Within DFT-r2SCAN, Hf vacancy (V_Hf) in amorphous Hf41Si11N48 (mean across local environments, one per site) (remark: not checked against measurements; a learned potential made the glass; sites were chosen for an easy hop of the host's atom) is found to have a vacancy migration barrier via a neighboring Hf atom of 1.80 eV.
(CH3)3CNH(ads) on Mo(321) was studied in rev-vdW-DF2 (remark: this method missed its lab check), where its ΔEf (vs. CH4(g), NH3(g), H2(g)) equals 0.61 eV.
Within rev-vdW-DF2, a 0°-aligned BN/BN bilayer (bottom layer Ab, top layer Bc) (compressed along the stacking direction at 0.5 GPa, stacking written bottom first, anions in caps) (remark: not checked against measurements; sensitive to the choice of valence shells) is found to have a spacing of the atomic planes bounding the van der Waals gap of 3.237 Å.
the aqueous conversion of [In(C3H4N2)(H2O)5]³⁺ (octahedral, singlet, ligand bound by 1 ring N, protonated at ring N) to [In(C3H4N2)(H2O)6]³⁺ (pentagonal bipyramidal, singlet, ligand bound by 1 ring N, protonated at ring N) (balanced by liquid water; ligand, in any protonation state: imidazole) was studied in ωB97M-V/SMD//B3LYP-D4 with no outer waters (remark: not checked against measurements), where its Gibbs energy change under standard-state conditions at 25 °C equals 17.0 kJ/mol.
Within CCSD(T)//PBE0-D3(BJ), the gas-phase reaction RhCl(CO)2 + H2 → RhH(CO)2 + HCl (remark: not checked against measurements) is found to have an enthalpy of reaction at 298 K of 75.5 kJ/mol.
An O atom (bonded to 1 In, 1 Ga and 1 Zn; 3.19 Å from the defect) at an O vacancy holding one H (charge -1; as H on metal; the missing O was bonded to 1 Ga and 2 Zn; nearest metals Zn at 1.3 Å, Zn at 1.6 Å, Ga at 1.7 Å, In at 3.1 Å and Zn at 3.5 Å) in low-density a-InGaZnO4 model with ρ = 5.24 g·cm⁻³ was studied in HSE06 on r2SCAN geometries (remark: such values missed their lab check; a learned potential made the glass; metals trap two of the electrons, and in HSE06 such forms are almost never as stable as charge +1), where its ¹⁷O C_Q equals 5.06 MHz.
Lu6MoSb2 [P-62m] (r2SCAN structure) was studied in r2SCAN+SOC + Boltzmann transport with a constant mean free path (remark: not checked against measurements; without dispersion, so weakly bound layers or chains may lie too far apart), where its three-axis average of the transverse orbital MR at a field-mean free path product of 100 T nm equals 4.0 %, its three-axis average of the transverse orbital MR at a field-mean free path product of 1000 T nm equals 160 %, its longitudinal Lorentz-force magnetoresistance Δρ/ρ0 (three-axis mean, B × mean free path = 100 T nm) equals 1.4 % and its longitudinal Lorentz-force magnetoresistance Δρ/ρ0 (three-axis mean, B × mean free path = 1000 T nm) equals 25 %.
Pt(C) in carbon [Fd-3m, cubic] (defect conc. 1E20/cm3, q = -1, 3 unpaired e⁻, excl. free-carrier scattering) was studied in PBEsol (partly with r2SCAN force constants) + T-matrix and Boltzmann transport (remark: the same calculation in r2SCAN missed its lab check on dopants that give free carriers; leaves out scattering by the defect's spin or reorientation; from a small supercell, whose images affect the defect strongly), where its defect contribution to the mean phonon scattering rate at 4 THz equals 270 ns⁻¹, its defect contribution to the mean phonon scattering rate at 6 THz equals 110 ns⁻¹, its defect contribution to the mean phonon scattering rate at 8 THz equals 44 ns⁻¹, its defect contribution to the mean phonon scattering rate at 12 THz equals 48 ns⁻¹, its defect contribution to the mean phonon scattering rate at 16 THz equals 120 ns⁻¹ and its defect contribution to the mean phonon scattering rate at 24 THz equals 120 ns⁻¹.
The reaction O-H* + SiMe3Cl → O-SiMe3* + HCl (first ligand exchange) on a-SiO2 surface, OH coverage 4.1 nm⁻² (surface cell area 1.45 nm²) was studied in ωB97M-V//r2SCAN+rVV10 with a CCSD(T) cluster correction (remark: not checked against measurements; one patch of a glass that a learned potential made; the reference surface relaxed to a lower form), where its adsorption energy before reaction (negative if bound) equals -0.83 eV, its E_rxn (separated products vs. separated reactants) equals -0.33 eV, its reaction energy excluding product desorption (separated reactants to adsorbed products) equals -0.60 eV and its ΔE_des of the gaseous product equals 0.27 eV.
diplatinum silicide [I4/mmm, tetragonal] (Pt-rich by 0.2 at.%) was studied in PBEsol + transition-state theory with r2SCAN vibrations (remark: the same calculation in r2SCAN missed its lab check on diffusion in compounds; a lower path may exist), where its Ea(Df.u., ⊥ c, 300 °C) for net transport of whole formula units, non-tracer equals 2.88 eV, its lg(D⊥c/(cm²/s)) for net, non-tracer transport of complete formula units, T = 100 °C equals -41.3, its lg(D⊥c/(cm²/s)) for net, non-tracer transport of complete formula units, T = 300 °C equals -27.8 and its lg(D⊥c/(cm²/s)) for net, non-tracer transport of complete formula units, T = 400 °C equals -24.0.
Within r2SCAN on HSE06 geometries, Vac(Al)–Ge(Al) in α-aluminium oxide (charge +1, spin 3/2, about C3 symmetry, nucleus: O with 4 Al at 1.84 to 2.02 Å, 2.74 Å from the atom with the most spin, mean of 3 alike) (remark: a state with opposed spins is lower; the ground state is unsure) is found to have a ¹⁷O quadrupolar coupling constant CQ of 1.68 MHz and a local spin population from Voronoi analysis of 0.025 electrons.
a substrate-free HfO2 film with a thickness of 8 cation layers, cut parallel to the (110) plane of the polar Pca21 crystal (c-axis polarization, NH-for-O substitution on both sides of the slab (3 per side, cell area 36 Å²)) was studied in r2SCAN+rVV10 (remark: not checked against measurements; sensitive to the arrangement of H), where its absolute vacuum-level difference between the two surfaces equals 0.01 eV and its ionisation potential shift relative to the clean slab (measured from the bulk valence band maximum, averaged over the two faces) equals -0.08 eV.